Simulation summary

We ran GGA-PBEsol on Mg2AuInS4 (space group No. 121) (+2% isotropic strain within the (001) plane) and found that its computed energy gap is 1.1 eV.
When V2Pt2S6TeSe (space group No. 1) (ferromagnetic configuration) is calculated with rMS-RPBEl, the net magnetization is 0.2 μB per atom.
When MoRuSi (space group No. 62) is calculated with GGA-PBEsol, the bulk modulus B is 268 GPa.
We ran AM05 on MnAl2TiO6 (space group No. 146) (-0.5% isotropic strain within the (0001) plane) (remark: not the ground state) and found that its largest single-site spin moment (m_max) is 4.428 μ_B.
We ran r²SCAN on CdPd5Zn2 (space group No. 131) and found that its average volume per atom is 15 Å3/atom.
We ran DD-r2SCANH on Ga4Al4TeSe7 (space group P3m1) and found that its computed energy gap is 1.7 eV.
When Ba3Sr3Pb2SbGe3 (space group C2) is calculated with HSE, the formation energy per atom is -0.7 eV atom⁻¹.
When CaAgTeBr (space group No. 166) is calculated with r2SCAN+D3(BJ), the formation energy per atom is -1.4 eV atom⁻¹.
We ran LDA on KS3 (space group No. 5) and found that its conduction-band effective mass is 1.39 m₀.
When Ti10B5CSi4 (space group Pm) is calculated with HSE, the computed energy gap is 0.0 eV.
When Zr2Pt2Se7Te (space group No. 156) (strained +2.4% in shear between [1-100] and [11-20]) is calculated with rev-vdW-DF2, the density of states N(E) averaged over approximately E_F ± 0.4 eV is 0.290 states/eV per atom, the energy difference ΔE with respect to the unstrained lattice is 1.894 meV/atom and the shear component of the stress tensor is 1.069 GPa.
When GaAlS3 (space group No. 36) (-1.5% isotropic strain within the (010) plane) is calculated with HSE06+D3, the computed minimum vertical band gap is 3.883 eV, the energy difference ΔE with respect to the unstrained lattice is 5.549 meV/atom and the avg. in-plane stress (+ = tension) is -2.974 GPa.
We ran GW (G₀W₀@r2SCAN) on Mn2Cl2BrI (space group R3m) and found that its computed energy gap is 3.9 eV.
When Pd7Cd (space group Fm-3m) (-1.2% biaxial strain in the (110) plane) is calculated with HISS, the computed energy gap is 0.0 eV.
We ran HSE06+D3 on C10H2F4O2S (space group No. 2) and found that its computed energy gap is 4.1 eV.
We ran r2SCAN+rVV10 on HfNbZrS6 (space group No. 146) (remark: without LO-TO splitting) and found that its highest phonon wavenumber at q = 0 (without LO–TO splitting) is 349 cm^-1.